formula; space group; system; method; remark; isotropic HFCC for lanthanum-139 [MHz]; b(¹³⁹La) (A∥ = a_iso + 2b) [MHz]
hexagonal La2O3; P-3m1; Zr_La–Y_La, charge 0, spin 1/2, about Cs symmetry, nucleus: La with 7 O at 2.39 to 2.79 Å, 3.5 Å from the atom with the most spin, mean of 2 alike; DFT-HSE06; "this charge is never the stable one; the isotropic part lacks core polarization"; -3.77; 3.71
α-Al2O3; R-3c; La on Al's site next to Y on Al's site, charge -1, spin 1/2, about C1 symmetry, nucleus: La with 9 O at 2.18 to 3.06 Å, part of the defect, 3.37 Å from the atom with the most spin; DFT-HSE06; "hardly checked against measurements for such a metal; the isotropic part lacks core polarization"; 123; 7.80
HfO2; Pca21; La on Hf's site next to interstitial H, charge +1, spin 1/2, about C1 symmetry, nucleus: La with 8 O at 2.25 to 2.91 Å and 1 H at 2.87 Å, part of the defect, 2.3 Å from the atom with the most spin; PBEsol on HSE06 geometries; "a lower, rearranged state exists; the electron may be partly the host's own; the isotropic part lacks core polarization"; 58.4; 56.0
ordered Hf0.5Zr0.5O2; Pc; H_i–La_Hf, polar orthorhombic phase, Hf and Zr in alternate (001) planes, charge +1, spin 1/2, about C1 symmetry, nucleus: La with 8 O at 2.30 to 2.94 Å and 1 H at 2.92 Å, part of the defect, 2.31 Å from the atom with the most spin; DFT-HSE06; "a lower, rearranged state exists; the isotropic part lacks core polarization"; 127; 48.3
baddeleyite (ZrO2); -; Nb_Zr–La_Zr, charge +1, spin 1/2, about C1 symmetry, nucleus: La with 7 O at 2.31 to 2.43 Å, part of the defect, 4.39 Å from the atom with the most spin; r2SCAN on HSE06 geometries; "a lower, rearranged state exists; the isotropic part lacks core polarization"; 131; 40.7